{"compound": "RbAu3Se2", "space_group": "P-3m1", "method": "MS2", "remark": "doubtful: it includes the strain energy of another functional's geometry", "heat of formation [eV per atom]": -0.34}
{"compound": "rhombohedral Ti2TaNbC3", "space_group": "R3m", "system": "neutral point defect V_{Ta}, 28-atom supercell, elemental reference states", "method": "r2SCAN meta-GGA", "ΔEf [eV]": 5.91}
{"compound": "trigonal Sb6SeTe8", "space_group": "P3m1", "method": "HSE06+D3(BJ)", "theoretical energy separation between the highest filled and lowest empty states [eV]": 0.165, "theoretical maximum gap around the Fermi energy [eV]": 0.365}
{"compound": "rhombohedral LaAg2Zn", "space_group": "R-3m", "system": "(11-20) surface plane, 11.4 Å thick film", "method": "GGA-PBEsol", "surface formation energy [J m⁻²]": 1.05}